Calculated properties

compound & symmetry & system & theory & remark & result \\
\hline
Si dangling bond (backed by two Si and one O) with added OH near the interface of HfO2 on Si(001) & - & in the silicon, 0.5 Å away from interface 1 with HfO₂, top (001) face & HISS & one site in one model; shallow levels aren't counted; a lower structure may be missing & stable charge across the gap of Si 0.00 e \\
initially clean a-InGaZnO₄ after O → 2 F exchange at 6.0 O sites per nm² & - & removal of one surface atom as InF3(g), surface unit cell of 1.16 nm² & rev-vdW-DF2//r2SCAN+rVV10 & not checked against measurements; an upper bound; one patch of a glass that a learned potential made & removal energy (at the easiest site found, with any ligands taken from the surface) 4.68 eV \\
Rh & Fm-3m & Au on Rh's site at the 1/2⟨110⟩ edge dislocation, Burgers vector 1/2⟨110⟩, line along ⟨112⟩, glide plane (111), one defect per 9.3 Å of line & r2SCAN on PBEsol geometries & this method missed its lab check in other metals & binding energy to the dislocation (positive if they attract) 0.48 eV \\
PtSbSe & P2₁3, cubic & r²SCAN geometry & r2SCAN + SOC & - & ballistic conductance per area (across the (001) plane) 0.343 ×10¹⁵ S/m²; ballistic conductance per area (across the (110) plane) 0.330 ×10¹⁵ S/m²; ballistic conductance per area (across the (111) plane) 0.335 ×10¹⁵ S/m² \\
freestanding (111)-oriented film of cubic ZrO₂ (P-43m, 5 cation layers thick) & - & in-plane lattice relaxed, with areas as cut, bare, held to its symmetry & r2SCAN+rVV10 & not checked against measurements; keeps its phase only while its symmetry is held & spacing between cation layers 1 and 2 (counted from the face with the higher vacuum level) 2.992 Å; spacing between cation layers 2 and 3 (counted from the face with the higher vacuum level) 3.051 Å; spacing between cation layers 3 and 4 (counted from the face with the higher vacuum level) 3.049 Å; spacing between cation layers 4 and 5 (counted from the face with the higher vacuum level) 2.999 Å \\
the reaction Al(C2H5)I* → Al(C2H5)* + I* on Al-terminated Al3Ti(110) & - & - & rev-vdW-DF2 & this method puts whole depositions too far uphill & reaction energy (each species adsorbed separately) 0.14 eV \\
the gas-phase dissociation NSi2H6⁺ (rearranged) → SiH3N⁺ (rearranged) + SiH3 & - & parent molecule: disilylaminyl radical & ωB97M-V//ωB97X-D3(BJ) & not checked against measurements & dissociation energy at 0 K 5.30 eV \\
bare TiN(100) surface & - & C atom (bonded to O and 2 C) of intact adsorbed acetylacetone (enol), adsorbed at a surface density of 0.86 × 10¹⁴ per cm² & RPBE ΔSCF on r2SCAN+rVV10 geometries & its lab check passed, but had no case like this & core-level C 1s binding energy (from the Fermi level, calibrated to one measured line) 285.87 eV \\
a-In–Ga–Zn–O with cation ratio In:Ga:Zn = 2:1:2 & - & O vacancy (charge +1; the missing O was bonded to 1 In, 1 Ga and 1 Zn; nearest metals Ga at 1.9 Å, Zn at 2.1 Å, Zn at 2.6 Å, In at 3.0 Å and Ga at 3.7 Å) & HSE06 hybrid DFT & not checked against measurements; a learned potential made the glass & energy relative to the mean of the two neighbouring charge states (positive if this form is never stable) 0.60 eV \\
thermal Ru ALD on Ru(0001) with [Ru(CH₂CHCH₂)₂(cod)] as precursor and NH₃ as co-reactant & - & doses: 10 Pa for 2 s then 100 Pa for 10 s, with 5 s purges, cod: 1,5-cyclooctadiene & a mean-field microkinetic model on optB88-vdW//rev-vdW-DF2 (worse than guessing on published processes) & this model missed its lab check; the model has no sink for the precursor's carbon, so any that stays limits growth; self-limited growth, with solid C favoured & net Ru growth per cycle (400 °C) 0.21 atoms/nm² \\
isolated neutral Ti–Y diatomic system & - & lowest electronic state found, classical scattering, repulsive part of the potential, Y projectile on a stationary Ti target, lab-frame energy & scalar-relativistic r2SCAN & not checked against measurements & nuclear stopping cross section (at 286 eV) 520 eV Å²; nuclear stopping cross section (at 857 eV) 963 eV Å²; nuclear stopping cross section (at 2857 eV) 1690 eV Å²; nuclear stopping cross section (at 8572 eV) 2480 eV Å² \\
the gas-phase dissociative ionization e⁻ + GeCl2(NH2)2 → GeCl(NH2)2 + Cl⁺ + 2 e⁻ & - & - & r2SCAN-D4//ωB97X-D3(BJ) & not checked against measurements & thermochemical threshold energy at 0 K 17.04 eV \\